Computed values

amorphous Si2N2O with NH2, OH and NH surface densities of 1.7, 3.4 and 3.4 nm⁻², respectively, etch step (*NH)2(*O)Si(OH) + H2O(g) → (*NH)2Si(OH)2 + *OH (H2O breaking the Si-O back bond), cleavage of the 1.66 Å bond of the Si initially coordinated by O at 1.62 and 1.66 Å and N at 1.70 and 1.73 Å, cell area 1.18 nm² by r2SCAN+rVV10 (remark: one patch of a glass that a learned potential made; one site of one small amorphous model; the surface is metastable, as it has a lower form) => Hirshfeld charge of the reacting H atom (at the transition state) 0.11 e